Simulation summary

## Sc₆Pd₅Ge [Immm]
r2SCAN results
Sc 3d PDOS at EF (states/eV/Sc atom): 0.65
Pd 4d PDOS at EF (states/eV/Pd atom): 0.20
Ge 4s PDOS at EF (states/eV/Ge atom): 0.023
Ge 4p PDOS at EF (states/eV/Ge atom): 0.38

## Ba₂BiScO₅ [Cmc2₁]
r2SCAN results
average Bader volume per Ba atom: 23.5 Å^3
average Bader volume per Bi atom: 19.1 Å^3
average Bader volume per Sc atom: 9.3 Å^3
average Bader volume per O atom: 15.5 Å^3